Computed values

crystal  space group  case  functional  conduction-band effective mass [mₑ]
hexagonal Gd2O3  P-3m1  +2% biaxial strain in the (0001) plane  DFT-r2SCAN  0.78